DFT results

When vacancy-assisted iron migration in IrAl in Pm-3m, cubic (occupying the Al lattice site, associated with a missing Al atom) is calculated with RPBE on r2SCAN geometries (remark: the same calculation in r2SCAN missed its lab check), the Q at fixed vacancy concentration is 2.59 eV. When vacancy-assisted silver migration in AuAl2 in Fm-3m, cubic (occupying the Al lattice site, associated with a missing Al atom) is calculated with RPBE on r2SCAN geometries (remark: the same calculation in r2SCAN missed its lab check), the Q at fixed vacancy concentration is 0.78 eV.